Compound  Space group  Functional  Density of states within about 0.2 eV of the Fermi level [states/eV per atom]  Mean Fermi velocity [10⁵ m/s]
intermetallic GaTa  #65  DFT-LDA  0.378  5.831